Q: What does r2SCAN give for Ba<sub>3</sub>ScIrO<sub>6</sub> [R-3c, No. 167] (calculated at 600 K)?
A: The median free path (heat carriers) is 14 nm, the median speed (heat carriers) is 2.6 km/s and the median lifetime (heat carriers) is 5.7 ps.

Task: estimate the r2SCAN result for rhabdophane-type YPO<sub>4</sub> (calculated at 300 K).
Answer: median free path (heat carriers) 18 nm, median speed (heat carriers) 3.5 km/s and median lifetime (heat carriers) 4.5 ps

Task: estimate the r2SCAN result for LaY2TaO7 [Cmcm] (at 600 K).
Answer: median free path (heat carriers) 11 nm, median speed (heat carriers) 3.1 km/s and median lifetime (heat carriers) 2.7 ps

Q: What does r2SCAN give for Mg<sub>2</sub>ZrO<sub>4</sub> [C2/m, No. 12] (calculated at 600 K)?
A: The median free path (heat carriers) is 31 nm, the median speed (heat carriers) is 4.2 km/s and the median lifetime (heat carriers) is 6.2 ps.

Task: estimate the r2SCAN result for Ba<sub>2</sub>CePtO<sub>6</sub> [Fm-3m, No. 225] (calculated at 600 K).
Answer: median free path (heat carriers) 3.7 nm, median speed (heat carriers) 2.7 km/s and median lifetime (heat carriers) 2.0 ps

Q: What does r2SCAN give for Y4N2SeS2 [C2/m] (at 600 K)?
A: The median free path (heat carriers) is 22 nm, the median speed (heat carriers) is 2.9 km/s and the median lifetime (heat carriers) is 6.9 ps.

Q: What does r2SCAN give for cubic Nd<sub>2</sub>O<sub>3</sub> (calculated at 300 K)?
A: The median free path (heat carriers) is 150 nm, the median speed (heat carriers) is 2.7 km/s and the median lifetime (heat carriers) is 47 ps.

Q: What does r2SCAN give for Tb4N2Se3 [C2/m] (at 600 K)?
A: The median free path (heat carriers) is 16 nm, the median speed (heat carriers) is 2.1 km/s and the median lifetime (heat carriers) is 7.3 ps.

Q: What does r2SCAN+U give for monoclinic LuNiO<sub>3</sub> (calculated at 300 K)?
A: The median free path (heat carriers) is 48 nm, the median speed (heat carriers) is 2.7 km/s and the median lifetime (heat carriers) is 14 ps.

Q: What does r2SCAN give for LaAcO2Te [I4mm] (at 600 K)?
A: The median free path (heat carriers) is 12 nm, the median speed (heat carriers) is 2.1 km/s and the median lifetime (heat carriers) is 6.2 ps.

Q: What does r2SCAN give for FeAs<sub>4</sub> [C2/m, No. 12] (calculated at 600 K)?
A: The median free path (heat carriers) is 31 nm, the median speed (heat carriers) is 2.8 km/s and the median lifetime (heat carriers) is 11 ps.

Q: What does r2SCAN give for Cu<sub>2</sub>CdSnSeS<sub>3</sub> [Cm, No. 8] (calculated at 300 K)?
A: The median free path (heat carriers) is 170 nm, the median speed (heat carriers) is 2.2 km/s and the median lifetime (heat carriers) is 76 ps.